Calculated properties

low-density amorphous structure of InGaZnO4 at 4.75 grams per cubic centimetre, In atom (bonded to 4 O; 2.72 Å from the defect) at interstitial H (charge -1; as a hydroxyl; nearest metals In at 2.6 Å, Zn at 2.7 Å, In at 2.7 Å, Ga at 3.0 Å and Ga at 3.1 Å) / DFT (r2SCAN) (remark: not checked against measurements; a learned potential made the glass; metals trap two of the electrons, and in HSE06 such forms are almost never as stable as charge +1; without the cell's charged background, about 0.2 eV higher per unit of positive charge; with the core hole its sign may differ) / initial-state In 1s binding-energy shift (relative to its element's mean in the defect-free film) 0.39 eV / initial-state In 1s binding-energy shift (relative to the same atom without the defect) 0.16 eV